Simulation summary

r²SCAN predicts that chalcopyrite CuBSe2 (+1% biaxial strain parallel to (001)) (remark: without LO-TO splitting) has a top zone-centre optical mode of 575 cm⁻¹.
r²SCAN gives Ti4Fe (space group I4/m, No. 87) (at 3 GPa) a minimum optical phonon frequency ω_min at the Γ point (imaginary modes negative) of 87.02 cm⁻¹.
HSE gives YRu2P2 (space group I4/mmm, No. 139) a minimum optical phonon frequency ω_min at the Γ point (imaginary modes negative) of 106.0 cm⁻¹.
PET-MAD-S 1.6 (machine-learned potential) gives Hf4AgGa (space group I422, No. 97) (remark: without LO-TO splitting) a top zone-centre optical mode of 246 cm⁻¹.